Simulation summary

When MgMoO3 in Cc is calculated with r2SCAN+U, the shear modulus is 90 GPa and the Young's modulus is 234 GPa.
We ran r2SCAN meta-GGA on Nb3Mn5Al2 in I4/m and found that its shear modulus is 61 GPa and its Young's modulus is 155 GPa.
We ran r2SCAN+U+rVV10 on NaNi3O6 in I41/amd and found that its shear modulus is 41 GPa and its Young's modulus is 113 GPa.
We ran r2SCAN meta-GGA on Co<sub>6</sub>Rh<sub>4</sub>Pd<sub>9</sub>Sn in P4/mmm, #123 and found that its shear modulus is 69 GPa and its Young's modulus is 185 GPa.
We ran r2SCAN meta-GGA on InWN<sub>3</sub> in Cmme, #67 and found that its shear modulus is 25 GPa and its Young's modulus is 71 GPa.
We ran r2SCAN meta-GGA on FeNi3 in P63/mmc and found that its shear modulus is 105 GPa and its Young's modulus is 270 GPa.
When NaAgFe<sub>2</sub>S<sub>4</sub> in P2<sub>1</sub>, #4 is calculated with r2SCAN meta-GGA, the shear modulus is 11 GPa and the Young's modulus is 29 GPa.
We ran r2SCAN meta-GGA on CaLaMgTaO<sub>6</sub> in R3, #146 and found that its shear modulus is 82 GPa and its Young's modulus is 206 GPa.
When YPt<sub>4</sub>In in F-43m, #216 is calculated with r2SCAN meta-GGA, the shear modulus is 58 GPa and the Young's modulus is 158 GPa.
We ran r2SCAN+rVV10 on Zr11P4S24 in C2/m and found that its shear modulus is 23 GPa and its Young's modulus is 57 GPa.
We ran r2SCAN meta-GGA on Co<sub>2</sub>SiO<sub>4</sub> in I-42d, #122 and found that its shear modulus is 36 GPa and its Young's modulus is 99 GPa. Experiment gives Co2SiO4 (olivine, Pnma) a shear modulus of 62 GPa (single crystal, 298 K, isotropic average).
When ordered Ba<sub>0.5</sub>Ca<sub>0.5</sub>Sn<sub>2</sub> in P-3m1, #164 is calculated with r2SCAN meta-GGA, the shear modulus is 21 GPa and the Young's modulus is 53 GPa.
When La2Ru2RhGe in C2/m is calculated with r2SCAN meta-GGA, the shear modulus is 39.3 GPa and the Young's modulus is 107 GPa.
We ran r2SCAN+U on calcite-type VBO<sub>3</sub> and found that its shear modulus is 96 GPa and its Young's modulus is 250 GPa.
We ran r2SCAN+U on SrMnVO<sub>5</sub> in C2/c, #15 and found that its shear modulus is 37 GPa and its Young's modulus is 100 GPa.
We ran r2SCAN meta-GGA on scheelite-type RbOsO4 and found that its shear modulus is 9 GPa and its Young's modulus is 24 GPa.
We ran r2SCAN+U on WTc<sub>2</sub>O<sub>6</sub> in P4<sub>2</sub>/mnm, #136 (spin-paired calculation) and found that its shear modulus is 137 GPa and its Young's modulus is 357 GPa.
We ran r2SCAN meta-GGA on ZrTi2Cr3Ge3 in Amm2 and found that its shear modulus is 88 GPa and its Young's modulus is 212 GPa.
We ran r2SCAN+rVV10 on Ca<sub>3</sub>Pm<sub>3</sub>TlSnN<sub>2</sub> in R-3m, #166 and found that its shear modulus is 56.9 GPa and its Young's modulus is 135 GPa.
When Mo<sub>2</sub>O<sub>3</sub> in P2<sub>1</sub>/m, #11 is calculated with r2SCAN meta-GGA, the shear modulus is 100 GPa and the Young's modulus is 256 GPa.
When Sc<sub>4</sub>ZrV<sub>2</sub>Fe<sub>8</sub> in I4<sub>1</sub>/a, #88 is calculated with r2SCAN meta-GGA, the shear modulus is 65 GPa and the Young's modulus is 162 GPa.
We ran r2SCAN meta-GGA on monazite-type CaSeO<sub>4</sub> and found that its shear modulus is 33 GPa and its Young's modulus is 87 GPa.
When MnCu<sub>2</sub> in I4/mmm, #139 is calculated with r2SCAN meta-GGA, the shear modulus is 42 GPa and the Young's modulus is 115 GPa.
When Mn<sub>2</sub>Co<sub>12</sub>P<sub>7</sub> in R-3, #148 is calculated with r2SCAN meta-GGA, the shear modulus is 108 GPa and the Young's modulus is 278 GPa.